Computed values

[r2SCAN] HfOs2 in P63/mmc, Ti substituting for Hf, 1 in 12: energy of substitution = 0.57 eV